First-principles data

1. cobalt chloride (CoCl2), sheet: MACE-MPA-0 (machine-learned potential) (remark: without LO-TO splitting) maximum zone-center phonon frequency (no LO-TO splitting) 215 cm^-1
2. rutile vanadium dioxide, +2.25% biaxial strain in (110), no Poisson relaxation: CHGNet 0.3.0 (machine-learned potential) (remark: doubtful: it relaxed to a cell whose proportions differ from the given one's by over 8%) E(ε) − E(0) 16.29 meV/atom, direction-averaged in-plane stress σip (positive for tension) 11.89 GPa
3. tetragonal Cd1 Sn1 Te4 Tl2 (I-42m, No. 121): DFT (LDA) hole effective mass (harmonic mean over directions) 0.435 m_0
4. β-chromium phosphate (Cmcm, No. 63), biaxially strained by -3% in the (001) plane: DFT (r2SCAN) (remark: not the ground state) conduction-band effective mass 1.51 m_0